Simulation summary

NiAgCu3Al2 (Cm) / DFT (r2SCAN) (remark: doubtful: the cell and its end members may not have kept one structure) / energy relative to the composition-weighted average of Ag2Cu3Al2 and Ni2Cu3Al2 in their C2/m forms 19.86 meV atom⁻¹